Relaxed structures from a DFT study of interstitial O near the interface of Al2O3 on Ga-terminated GaAs(001)

They can include metastable forms and reference structures, such as a clean host or a free molecule. Learned potentials proposed many of the starting structures, and made any amorphous part.

A periodic cell (Al112As96Ga112H4O191), relaxed in HSE06:
515
Lattice="11.3358 11.3358 0 -11.3358 11.3358 0 -0.0466 0.1965 31.2178" pbc="T T T"
Ga -2.737 8.69 0.113
O 1.723 4.029 0.232
Ga 8.667 8.696 0.152
Ga -8.767 8.825 0.223
Ga 2.728 9 0.241
Ga 8.183 14.1 0.237
O 1.739 15.432 0.232
O 0.802 6.796 0.284
Ga 0.137 11.24 0.33
Ga -11.197 11.253 0.317
Ga -3.169 14.089 0.253
Ga -5.538 16.837 0.328
Ga 5.798 16.838 0.311
Ga -6.077 11.813 0.479
Ga 5.323 11.89 0.474
Ga 2.869 2.89 0.968
Ga 2.865 14.25 0.965
As -1.543 4.305 1.391
As -1.519 15.632 1.387
As -4.3 7.276 1.491
As 7.071 7.268 1.486
As 1.257 18.491 1.468
As 1.58 7.417 1.707
As -1.437 9.998 1.715
As -7.242 10.063 1.703
As 9.897 10.052 1.738
As 4.205 10.177 1.745
As -9.985 12.66 1.923
As 1.347 12.676 1.915
As -4.358 12.785 1.865
As 7.007 12.847 1.879
As 4.391 4.41 1.96
As 4.372 15.781 1.953
Ga -2.889 5.762 2.918
Ga -2.869 17.078 2.923
Ga -0.086 2.982 2.975
Ga -5.741 8.615 3.012
Ga 5.651 8.632 3.012
Ga -0.111 14.306 2.993
Ga 2.693 17.187 3.032
Ga 2.806 5.818 3.134
Ga -0.036 8.582 3.147
Ga -0.034 19.87 3.056
Ga -2.867 11.353 3.171
Ga 8.472 11.397 3.192
Ga -8.542 11.346 3.314
Ga 2.807 11.396 3.321
Ga -5.611 14.281 3.335
Ga 5.714 14.325 3.337
As -1.469 1.585 4.502
As 1.349 4.35 4.465
As -1.483 7.119 4.462
As -7.178 7.231 4.469
As 4.231 7.256 4.511
As -4.328 9.959 4.529
As 7.03 9.981 4.544
As -1.483 12.887 4.497
As 1.334 15.692 4.451
As -1.479 18.462 4.45
As -4.191 4.453 4.581
As 1.358 9.968 4.628
As -7.118 12.842 4.625
As 4.226 12.877 4.639
As -4.187 15.764 4.573
As 1.327 21.257 4.593
Ga -0.065 0.112 5.914
Ga -5.741 5.818 5.905
Ga -0.049 5.752 5.919
Ga 5.637 5.809 5.927
Ga -2.888 8.54 5.92
Ga 8.466 8.546 5.921
Ga -0.064 11.464 5.938
Ga -0.059 17.089 5.913
Ga 2.751 2.946 5.952
Ga -2.847 2.962 5.979
Ga -8.548 8.578 5.993
Ga 2.812 8.59 6.006
Ga -5.695 11.41 5.992
Ga 5.645 11.426 5.996
Ga -2.847 14.28 5.975
Ga 2.745 14.308 5.954
As 4.207 4.373 7.328
As -1.473 10.004 7.322
As 9.869 10.009 7.326
As 4.2 15.719 7.338
As 1.352 1.502 7.365
As -1.439 4.356 7.389
As -4.322 7.179 7.373
As 1.365 7.163 7.364
As 7.041 7.182 7.384
As -7.135 10.007 7.391
As 4.214 10.022 7.402
As -4.282 12.861 7.373
As 1.353 12.859 7.373
As 7.059 12.873 7.376
As -1.442 15.685 7.383
As 1.354 18.493 7.368
Ga -0.056 2.915 8.795
Ga -2.897 5.752 8.785
Ga 2.801 5.768 8.774
Ga -5.717 8.603 8.807
Ga -0.049 8.611 8.772
Ga 5.63 8.604 8.808
Ga -8.558 11.425 8.795
Ga -2.863 11.422 8.761
Ga 2.778 11.436 8.798
Ga 8.475 11.426 8.762
Ga -5.729 14.28 8.769
Ga -0.058 14.26 8.803
Ga 5.605 14.286 8.771
Ga -2.885 17.083 8.792
Ga 2.793 17.11 8.782
Ga -0.049 19.946 8.777
As 1.38 4.341 10.158
As -7.15 7.201 10.218
As -1.485 7.195 10.178
As 4.19 7.199 10.212
As -4.279 10.029 10.182
As 1.368 10.011 10.227
As 7.062 10.032 10.185
As -7.13 12.848 10.188
As -1.47 12.822 10.214
As 9.868 12.822 10.216
As 4.207 12.853 10.192
As -4.31 15.674 10.218
As 1.378 15.681 10.168
As 7.024 15.678 10.22
As -1.481 18.529 10.186
As 1.369 21.344 10.232
Ga -0.032 5.773 11.547
Ga 2.76 2.919 11.58
Ga -5.72 5.797 11.625
Ga 5.618 5.795 11.622
Ga -2.891 8.61 11.616
Ga 8.446 8.61 11.619
Ga -5.689 11.434 11.598
Ga 5.647 11.435 11.599
Ga -2.923 14.205 11.633
Ga 8.413 14.206 11.632
Ga 2.759 14.258 11.584
Ga -0.031 17.112 11.557
Ga -0.039 0.099 11.659
Ga 2.782 8.597 11.68
Ga -0.04 11.436 11.657
Ga 2.781 19.933 11.688
As -1.432 4.32 12.923
As -1.433 15.655 12.926
As 4.154 4.355 12.958
As 1.335 7.132 13.05
As -7.073 10.044 13.042
As 4.262 10.042 13.04
As 4.154 15.692 12.961
As 1.385 1.537 13.06
As -4.344 7.262 13.05
As 6.992 7.26 13.05
As -1.451 9.982 13.055
As -4.336 12.804 13.11
As 7.001 12.805 13.109
As 1.384 12.872 13.06
As 1.336 18.468 13.058
As -1.45 21.316 13.058
Ga -2.841 5.765 14.247
Ga -2.842 17.099 14.25
Ga -0.055 2.989 14.442
Ga -8.445 11.498 14.445
Ga 2.89 11.497 14.444
Ga -5.846 14.291 14.41
Ga -0.054 14.325 14.444
Ga 5.49 14.291 14.41
Ga 2.784 5.71 14.453
Ga -0.022 8.59 14.498
Ga -2.894 11.321 14.498
Ga 8.441 11.32 14.498
Ga 2.785 17.047 14.459
Ga -0.023 19.925 14.503
Ga -5.782 8.623 14.595
Ga 5.553 8.62 14.594
As -4.345 4.452 15.582
As -4.345 15.786 15.585
As -1.494 7.053 15.829
As -9.747 9.958 15.786
As 1.587 9.959 15.786
As -1.46 12.833 15.805
As 9.875 12.833 15.802
As -1.492 18.385 15.832
As 4.004 7.215 15.894
As 4.007 18.553 15.896
As 1.365 4.318 15.959
As -7.219 12.989 15.998
As 4.117 12.988 15.997
As 1.366 15.653 15.962
As -4.244 9.96 16.086
As 7.092 9.958 16.086
Ga -3.117 14.23 16.899
Ga 8.217 14.23 16.894
Ga -5.717 5.835 17.045
Ga 5.617 5.833 17.045
Ga -11.108 11.527 16.974
Ga 0.23 11.53 16.977
Ga -5.52 11.738 17.231
Ga 5.815 11.735 17.229
Ga 0.164 5.982 17.328
Ga -3.132 8.029 17.346
Ga 0.165 17.313 17.334
Ga -3.132 19.36 17.348
Ga 2.379 2.721 17.61
Ga 2.382 14.057 17.612
Ga 2.641 8.589 17.701
Ga 2.643 19.924 17.701
O 0.901 7.685 17.912
O -4.339 13.115 17.895
O 6.995 13.114 17.891
O 0.904 19.016 17.914
O -4.672 7.17 17.959
O 6.662 7.168 17.958
H -6.318 16.101 18.041
H 5.019 16.105 18.04
O -10.042 12.568 18.186
O 1.296 12.57 18.19
O -0.163 10.413 18.433
O -0.162 21.741 18.428
O -2.635 3.691 18.461
O -2.63 15.024 18.466
O -7.024 8.389 18.654
O 4.309 8.388 18.653
O -6.537 11.225 18.697
O 4.798 11.224 18.696
Al -0.235 8.708 18.813
Al -0.235 20.037 18.813
O -0.086 5.079 18.921
O -1.913 8.018 18.861
O -0.083 16.412 18.929
O -1.912 19.346 18.862
O 2.823 3.883 19.006
O 2.826 15.216 19.01
O -9.01 9.978 19.216
O 2.325 9.982 19.218
Al -5.525 7.617 19.548
Al 5.812 7.615 19.547
Al -3.792 13.774 19.505
Al 7.543 13.774 19.5
Al -10.214 11.284 19.551
Al 1.122 11.289 19.556
Al -1.314 3.875 19.681
Al -1.312 15.211 19.69
Al -7.308 9.747 19.796
Al 4.027 9.746 19.796
Al 1.375 4.751 20.124
Al -6.126 12.12 20.115
Al 5.212 12.118 20.114
O -4.955 15.114 20.082
O 6.378 15.112 20.08
Al -6.955 15.379 20.083
Al 4.379 15.375 20.09
Al 1.377 16.083 20.133
O 4.922 6.054 20.227
O 4.922 17.389 20.232
O -2.206 2.302 20.309
O 0.336 3.17 20.346
O 1.884 6.593 20.285
O -4.416 12.089 20.325
O 6.921 12.085 20.321
O -2.208 13.644 20.322
O 1.883 17.925 20.292
O -3.997 6.911 20.403
O -5.269 9.305 20.449
O 6.066 9.302 20.446
O 0.337 14.503 20.356
O -3.996 18.244 20.403
Al -2.461 7.695 20.576
O -0.018 8.601 20.587
Al -2.457 19.022 20.581
O -0.023 19.925 20.588
O -6.987 13.563 20.691
O 4.351 13.559 20.694
Al -4.119 5.2 20.808
O -0.439 11.282 20.781
O 10.896 11.269 20.773
Al -4.115 16.535 20.811
O -2.304 4.912 20.857
O -2.3 16.251 20.865
Al 3.467 6.687 21.045
O -9.482 12.215 20.993
O 1.855 12.217 21.002
Al 3.467 18.024 21.048
O -2.601 9.373 21.108
O 8.733 9.365 21.108
O -7.502 8.439 21.166
O 3.834 8.438 21.168
Al -4.008 10.502 21.21
Al 7.327 10.495 21.206
O -7.059 11.015 21.186
O 4.28 11.012 21.186
O 3.084 4.653 21.277
Al 9.732 12.449 21.344
O 3.081 15.983 21.283
Al 0.573 7.074 21.403
Al -1.602 12.458 21.358
Al 0.573 18.404 21.411
O 0.296 5.297 21.637
Al -0.934 9.799 21.591
Al -0.936 21.127 21.59
Al 0.891 2.199 21.657
Al 0.893 13.536 21.671
O 0.298 16.629 21.65
Al -7.955 12.521 21.821
Al 3.386 12.513 21.82
O -1.45 7.144 22.036
O -1.452 18.474 22.05
Al -6.313 9.264 22.249
O -2.772 11.575 22.232
O 8.563 11.571 22.226
Al 5.021 9.263 22.252
Al -1.354 5.269 22.376
Al -1.352 16.601 22.393
O -4.588 5.2 22.525
O -4.585 16.539 22.529
O -0.574 1.835 22.604
O -0.573 13.18 22.623
O 2.167 2.725 22.802
O -4.865 10.32 22.847
O 6.469 10.32 22.844
O 2.158 14.067 22.821
O 3.546 6.549 22.917
O 3.543 17.886 22.918
Al 2.986 4.47 23.029
O 1.053 7.684 23.009
O -5.301 7.867 23.042
O 6.035 7.867 23.044
Al 2.976 15.806 23.038
O 1.051 19.017 23.015
O -2.319 3.852 23.308
Al -5.951 6.179 23.332
Al 5.386 6.181 23.334
O -0.588 9.683 23.326
O -4.662 13.445 23.271
O 6.667 13.442 23.265
O -2.32 15.191 23.317
O -0.592 21.012 23.324
O -7.351 12.186 23.457
O 3.979 12.182 23.458
Al -4.111 15.132 23.514
Al 7.225 15.127 23.508
O -7.613 9.4 23.601
O 3.718 9.399 23.603
O -6.706 15.707 23.625
O 4.623 15.709 23.626
Al -0.681 7.628 23.812
Al 2.646 7.913 23.791
Al -3.677 11.677 23.76
Al 7.651 11.672 23.751
Al -0.685 18.957 23.823
Al 2.646 19.252 23.792
Al -1.507 2.443 23.981
O -0.706 5.832 24
Al -1.503 13.791 24
O -0.707 17.162 24.023
Al -4.206 8.86 24.091
Al 7.132 8.853 24.098
O -9.849 12.005 24.257
O 1.48 12.01 24.277
Al -6.001 12.948 24.277
Al 5.329 12.951 24.276
Al -8.258 10.889 24.449
O 2.019 4.427 24.538
Al 0.374 10.653 24.486
Al 3.072 10.889 24.453
Al 0.377 21.988 24.469
Al 1.534 2.552 24.591
O -3.093 10.182 24.571
O 8.237 10.184 24.575
Al 1.526 13.896 24.611
O 2.014 15.766 24.555
O -2.565 7.804 24.673
O -2.569 19.143 24.687
O -2.576 12.723 24.84
O 8.754 12.719 24.829
O -0.179 3.068 24.917
O 1.763 9.683 25.023
O -0.187 14.416 24.958
O 1.763 21.017 25.011
O -6.035 6.28 25.084
O 5.295 6.28 25.086
O -4.915 11.826 25.208
O 6.411 11.822 25.204
O 6.81 15.541 25.153
O -4.521 15.551 25.16
Al -0.469 4.782 25.343
Al -6.328 15.787 25.415
Al 5.005 15.787 25.414
Al -0.474 16.136 25.39
O 2.311 7.173 25.466
Al -1.857 9.372 25.499
O -6.656 13.978 25.516
O 4.666 13.978 25.515
O 2.314 18.514 25.466
Al -1.858 20.711 25.501
O -0.317 8.176 25.554
O 6.106 8.946 25.628
O -5.223 8.951 25.628
O -0.319 19.508 25.565
O -0.733 10.763 25.84
O -0.731 22.107 25.82
O -7.35 11.39 25.927
O 3.981 11.389 25.93
Al 2.232 5.446 25.997
Al 2.23 16.792 26.007
Al 1.329 8.454 26.232
Al 1.33 19.795 26.226
O 2.018 2.283 26.35
O -1.951 5.101 26.278
Al -5.477 7.326 26.344
O -1.949 16.466 26.325
Al 5.846 7.326 26.35
Al -5.691 10.522 26.371
Al 5.636 10.516 26.366
Al -3.55 12.483 26.414
Al 7.778 12.462 26.402
O 2.012 13.618 26.374
Al -2.374 7.074 26.462
Al -2.381 18.43 26.5
O 3.738 4.859 26.634
Al -7.641 13.058 26.59
Al 3.692 13.054 26.595
O 3.738 16.201 26.633
Al -3.735 4.55 26.712
O 0.608 5.201 26.69
Al -3.736 15.905 26.719
O 0.614 16.565 26.728
O -3.991 6.491 26.814
O -4.001 17.839 26.826
O -3.426 14.112 27.032
O 7.886 14.087 27.024
O -2.475 8.887 27.084
O -2.459 20.241 27.096
Al 10.53 11.075 27.548
O -6.726 7.237 27.58
O 4.6 7.231 27.59
Al -0.817 11.068 27.572
O -4.664 11.497 27.605
O 6.671 11.477 27.603
Al 0.852 2.285 27.75
O 2.081 20.349 27.748
O 2.074 9.003 27.765
O -6.515 9.842 27.845
O 4.817 9.837 27.839
O -2.271 12.021 27.797
O 9.057 11.997 27.793
Al 0.848 13.616 27.775
O -5.312 15.865 27.783
O 6.019 15.863 27.771
O -0.693 3.113 27.903
O -1.349 6.89 27.921
Al -0.935 5.129 27.986
O -10.646 11.879 28.011
O 0.68 11.873 28.036
O -0.67 14.491 27.988
O -1.393 18.247 27.988
Al -0.94 16.506 28.08
O -7.002 13.013 28.206
O 4.344 13.006 28.207
Al 4.484 16.874 28.243
Al 4.469 5.533 28.255
Al -2.339 2.636 28.392
Al -7.596 8.54 28.384
Al 3.74 8.539 28.396
Al -2.333 13.99 28.415
O -0.353 9.68 28.535
O -0.331 21.028 28.506
O -2.748 4.504 28.665
Al -1.707 8.507 28.719
O -2.737 15.85 28.715
Al -6.523 11.32 28.764
Al 4.832 11.311 28.765
Al -1.679 19.876 28.758
Al 1.41 10.337 28.926
Al -9.919 10.351 28.909
O 1.843 2.836 29.091
O 2.977 5.391 29.083
O 1.853 14.162 29.113
O 3.006 16.72 29.087
Al -3.661 11.473 29.21
Al 7.697 11.45 29.198
Al -4.407 4.863 29.253
O -8.326 11.295 29.281
O 3.022 11.289 29.287
Al -4.413 16.189 29.273
O 0.004 5.199 29.502
Al 3.135 13.049 29.522
Al -8.22 13.06 29.517
O 0.083 16.668 29.574
O -5.678 6.017 29.718
O 5.643 6.003 29.734
O 8.42 9.839 29.71
O -2.944 9.877 29.708
Al 1.669 4.588 29.793
Al 1.701 15.906 29.774
O -3.053 13.196 29.87
O 8.302 13.19 29.865
O -7.825 8.485 30.061
O 3.577 8.528 30.08
O -5.344 11.466 30.072
O 6.018 11.47 30.071
H -0.556 0.973 30.409
O -1.795 7.628 30.353
H -0.567 12.293 30.425
O -1.554 19.056 30.462
O 1.212 10.158 30.719
O 1.172 21.479 30.695
Ga -0.725 6.148 30.944
O -4.417 15.577 30.916
O 6.931 15.585 30.895
O -7.403 13.303 31.037
O 3.948 13.331 31.035
Ga -0.48 17.591 31.128
